Calculated properties

| compound | symmetry | case | functional | remark | result |
|---|---|---|---|---|---|
| Be4SiP4 | P-43m, No. 215 | - | r2SCAN | - | magnetic moment 0.00 μB/atom |
| CoRh3O6 | R-3m | - | r2SCAN+U | the magnetic order is undecided | largest atomic moment 2.53 μB; magnetisation 0.37 T; size of the spin polarisation at Fermi level 17 %; lead of parallel spins over the best other order 0.0 meV per magnetic atom |
| NiAl3O6 | P1 | j: 0.1, double counting: following, bands: r2scan, kelvin: 600 | r2SCAN+DMFT at 600 K with J = 0.1 eV, paramagnetic | - | paramagnet's largest lasting local moment along one axis by DMFT 0.79 μB; largest instantaneous local moment along one axis by DMFT 1.16 μB |
| Ba3Sn2 | P4_32_12, No. 96 | - | r2SCAN | - | shear modulus 16 GPa; Young's modulus 41 GPa |
| Sc4MnRuIn2 | P4/mmm, No. 123 | - | r2SCAN | - | density 5.82 g/cm³; energy above competing phases 115 meV/atom; cohesive energy 4.20 eV/atom; states at Fermi level 0.58 per eV per atom |
| AcAgOSe(001) | P4/nmm, No. 129 | - | r2SCAN | - | surface energy 0.75 J/m2 |
| Na2OsF7 | P2_1/c, No. 14 | - | r2SCAN | - | density 5.07 g/cm³; energy above competing phases 92 meV/atom; cohesive energy 4.02 eV/atom |
| TlCd5O(OH)6F5 | Pm | - | an optimally tuned hybrid (PBE-based) | - | tuned share of exact exchange at short range 20.8 %; spread of the Wannier function that it's tuned on 0.94 Å² |
| BaSrRe2O6 | Fm-3m, No. 225 | - | HSE06 | - | formation energy -2.14 eV/atom |
| CrCl(101) | I4/mmm, No. 139 | - | r2SCAN | perhaps lowered by a distortion | surface energy 0.05 J/m2 |
| Rh2CCl2 | P-3m1, No. 164 | - | r2SCAN | - | density 5.90 g/cm³; energy above competing phases 392 meV/atom; cohesive energy 4.28 eV/atom; states at Fermi level 0.28 per eV per atom |
| Al3C2 | P-3m1, No. 164 | - | r2SCAN | - | formation energy -0.17 eV/atom |